Simulation summary

Sc2RuZn2(110) surface (space group I4/mmm), slab thickness = 4.5 Å | PET-MAD-S 1.6 (machine-learned potential) | surface energy 1.4 J/m²